Formula & Case & Method & Remark & Result \\
\hline
substitutional N on an O site near the amorphous Al$_2$O$_3$/amorphous InGaZn$_4$O$_7$ interface & within a-InGaZn$_4$O$_7$, 2.2 Å beyond interface 1, first shell of 4 Zn & r2SCAN & one site in one model; the glass itself may hold the carrier; the same calculation in HSE06 missed its lab check & transition level above valence band of amorphous InGaZn4O7 (0/-1) 1.02 eV \\
substitutional N on an O site near the amorphous HfO$_2$/amorphous InGaZn$_4$O$_7$ interface & distance from interface 1 into the amorphous InGaZn$_4$O$_7$: 2.7 Å & HSE06 & one site in one model; a metastable level; the glass itself may hold the carrier; includes a wider rearrangement of the stack; an unsure charge correction; its depth differs with its charge; this method missed its lab check & transition level above valence band of amorphous InGaZn4O7 (+4/+3) 2.35 eV \\